Simulation summary

1. Cs2AgAuCl6 (I4/mmm), (100) surface, 3.6 Å film: LDA electron affinity 5.08 eV
2. In₃GaNAs₃ (Cm, monoclinic), (010) facet, slab thickness = 8.1 Å: PBEsol electron affinity 4.36 eV
3. LiFeSn2O6 (C2/c), (001) surface, 5.5 Å film: r2SCAN+rVV10 (remark: not the ground state) electron affinity 4.95 eV
4. Zn4SSe2Te (R3m), (11-20) surface, 10.0 Å film: r²SCAN electron affinity 3.54 eV
5. Sr₂LaTe₃ (strontium lanthanum telluride), slab model of the (11-20) surface, t_film ≈ 9 Å, surface ∥ parent {110}_cubic, outermost Sr → Pb: r²SCAN electron affinity 3.56 eV
6. ScIn3GaN5 (R3m), (11-20) surface, 6.9 Å film: PBEsol electron affinity 4.05 eV
7. GaAl4AsSb4 (R3m), (11-20) surface, 6.4 Å film: HISS electron affinity 4.73 eV
8. SrCuBiS₃ (strontium copper bismuth sulfide) (P2₁/m, monoclinic), (010) facet, slab thickness = 7.9 Å: r²SCAN electron affinity 3.06 eV
9. PbBiO₂Cl (Cmcm, orthorhombic), (110) facet, slab thickness = 20.4 Å: PBEsol electron affinity 3.31 eV
10. FeAsSe (P2₁/c, monoclinic), (010) facet, slab thickness = 14.5 Å: HISS electron affinity 4.65 eV
11. Sr-Mg-Zn-Bi compound Sr₂MgZnBi₄ (I-4m2, tetragonal), (100) facet, slab thickness = 4.5 Å: HSE06 electron affinity 3.42 eV
12. CsBaIrH₆ (cesium barium iridium hydride) (F-43m, cubic), (110) facet, slab thickness = 5.8 Å: vdW-DF electron affinity 0.67 eV
13. AlB₂PAs₂ (Imm2, orthorhombic), (100) facet, slab thickness = 3.5 Å: HSE06 electron affinity 3.79 eV
14. CsVI₃ (cesium vanadium iodide) (P6₃/mmc, hexagonal), (10-10) facet, slab thickness = 6.9 Å: mBEEF (remark: not the ground state) electron affinity 2.34 eV
15. cesium hexafluoroplatinate(IV) (Cs₂PtF₆) (P-3m1, trigonal), (11-20) facet, slab thickness = 6.2 Å: TM electron affinity 2.73 eV
16. InAl2AsSb2 (Imm2), (010) surface, 6.5 Å film: HSE06 electron affinity 4.78 eV
17. La₂NSeF (C2/m, monoclinic), (110) facet, slab thickness = 3.8 Å: HISS (remark: doubtful: the cells may differ in a second way, such as a distortion that only some of them made, so their differences needn't come from the stated change) electron affinity 1.62 eV
18. HfTi₂SiC₄ (P3m1, trigonal), (11-20) facet, slab thickness = 5.0 Å: HISS electron affinity 2.90 eV
19. CaAl₂Te₄ (calcium aluminum telluride) (I422, tetragonal), (100) facet, slab thickness = 12.0 Å: PBEsol electron affinity 3.90 eV
20. AgInSeTe (Cc, monoclinic), (010) facet, slab thickness = 8.8 Å: TASK electron affinity 3.70 eV
21. SnPtS2Te2 (Imm2), (010) surface, 7.8 Å film: PBEsol electron affinity 4.73 eV
22. B₃PAsSb (Cm, monoclinic), (010) facet, slab thickness = 8.5 Å: PBEsol+D3(BJ) electron affinity 4.67 eV
23. Cs2Cd2SPo2 (C2/m), (010) surface, 9.4 Å film: PBEsol electron affinity 3.15 eV
24. InSb₃Se₆ (P2₁/m, monoclinic), (010) facet, slab thickness = 6.1 Å: PBEsol electron affinity 4.44 eV